Computed values

Task: estimate the GGA-PBEsol result for Pb at the In position (next to 1 As and 3 P) in In$_2$GaP$_2$As (space group Cm) (1 in 12) (remark: doubtful).
Answer: total spin magnetic moment of the cell 0.325 μB and largest single-site spin moment (m$_{max}$) 0.032 μB

Q: What does r²SCAN give for the (110) surface of Sr$_2$Ca (space group I4/mmm) (14.5 Å film)?
A: The γ$_{surf}$ is 0.39 J/m2.

Q: What does N12 give for La at the Sc position in Sc$_2$TiSnN (space group P4/mmm) (1 in 12) (remark: doubtful: it includes the strain energy of another functional's geometry)?
A: The energy of substitution is 1.44 eV.

Q: What does GGA-PBEsol give for a neutral Se vacancy (site 8 of 8) in Cd$_5$Zn$_3$Se$_8$ (space group Cm) (32-atom cell, from the pure elements)?
A: The formation energy E$_f$ is 2.67 eV.

Q: What does HISS give for a sheet of ZrTiSe2Te2 (space group Pm) (1 layer)?
A: The calculated band gap E$_g$ is 0.00 eV.

Q: What does HSE06 give for Mg$_2$Zn$_2$Te$_3$Se (space group Pm)?
A: The energy relative to the composition-weighted average of MgZnTe$_2$ and MgZnSe$_2$ in their Pm forms is 7.099 meV/atom.

Q: What does HSE06 give for the (101) surface of PdSe (space group P4$_2$/mmc) (6.3 Å film)?
A: The CBM depth below vacuum is 4.66 eV.

Task: estimate the GGA-PBEsol result for the (001) surface of La$_3$InSn$_3$ (space group C2/m) (14.7 Å film).
Answer: γ$_{surf}$ 0.87 J/m2

Q: What does LDA give for CdZnS2 (space group P-4m2) (remark: doubtful: it includes the strain energy of another functional's geometry)?
A: The enthalpy of formation is -0.77 eV/atom.

Q: What does GGA-PBEsol give for the (11-20) surface of KSrSb (space group P6$_3$/mmc) (11.5 Å film)?
A: The E$_{vac}$ − E$_{VBM}$ is 2.77 eV.

Q: What does GGA-PBEsol give for the (010) surface of InAl$_4$PAs$_4$ (space group Cm) (8.1 Å film)?
A: The γ$_{surf}$ is 0.76 J/m2.

Task: estimate the r²SCAN result for a neutral Se vacancy (5-fold site) in CsScUSe$_5$ (space group Cmcm) (32-atom cell).
Answer: density of states within about 0.4 eV of the Fermi energy 0.262 states/eV per atom, spin polarization near the Fermi level 99.38 %, total spin magnetic moment of the cell 7.999 μB and largest single-site spin moment (m$_{max}$) 2.094 μB

Task: estimate the r2SCAN+rVV10 result for Ta$_2$CrB$_2$ (space group P4/mbm).
Answer: density of states within about 0.4 eV of the Fermi energy 0.263 states/eV per atom

Task: estimate the EAM (force field) result for TiAuAl (space group I4mm) (remark: doubtful: it relaxed to a cell whose proportions differ from the given one's by over 8%).
Answer: elastic stiffness c44 24.72 GPa, ν$_{VRH}$ 0.398, speed of sound (longitudinal, polycrystalline) 3.631 km s⁻¹, transverse elastic wave velocity in the polycrystal 1.493 km s⁻¹ and elastic-constant Debye temperature T$_D$ 193.2 K

Q: What does HSE06 give for the (11-20) surface of CsLiZrF$_6$ (space group P312) (5.5 Å film)?
A: The calculated direct band gap is 8.886 eV.

Task: estimate the HSE06 result for the (100) surface of InAlO$_3$ (space group Pnma) (10.5 Å film).
Answer: calculated direct band gap 3.408 eV

Task: estimate the rev-vdW-DF2 result for Lu2In4C3At6 (space group C2/m).
Answer: enthalpy of formation -0.08 eV/atom

Task: estimate the GGA-PBEsol result for a neutral Cu vacancy in Pd$_6$AuCu$_2$Sn$_3$ (space group Pmmm) (24-atom cell, from the pure elements).
Answer: formation energy E$_f$ 0.48 eV

Task: estimate the r²SCAN result for Cu substituting for Co (site 5 of 6) in Co6PdNi (space group P3m1) (16.7% Cu).
Answer: density of states within about 0.4 eV of the Fermi energy 0.790 states/eV per atom, spin polarization near the Fermi level -63.94 %, total spin magnetic moment of the cell 10.23 μB and largest single-site spin moment (m$_{max}$) 2.058 μB

Task: estimate the r²SCAN result for a neutral B vacancy (site 1 of 3) in UWB$_4$ (space group Cmmm) (24-atom cell) (remark: doubtful).
Answer: total spin magnetic moment of the cell 6.628 μB

Task: estimate the SevenNet-0 (machine-learned potential) result for Ta$_2$V$_2$Si$_4$As$_3$P (space group I4mm).
Answer: enthalpy of formation -0.46 eV/atom

Task: estimate the GGA-PBEsol result for La at the Sr position in Sr$_2$CaInN (space group P4/mmm) (1 in 16).
Answer: density of states within about 0.4 eV of the Fermi energy 0.831 states/eV per atom

Task: estimate the LDA result for the (110) surface of YAu$_3$Ga$_2$ (space group C2/m) (8.5 Å film) (remark: doubtful: it includes the strain energy of another functional's geometry).
Answer: γ$_{surf}$ 1.31 J/m2

Task: estimate the PET-OMat-S (machine-learned potential) result for BaLaAu$_2$Sn$_2$ (space group P-3m1).
Answer: Voigt–Reuss–Hill shear modulus 23.48 GPa, Young's modulus (Voigt–Reuss–Hill average) 60.91 GPa, elastic stiffness c11 102.5 GPa, elastic stiffness c12 32.05 GPa, elastic stiffness c13 35.01 GPa and elastic stiffness c33 57.67 GPa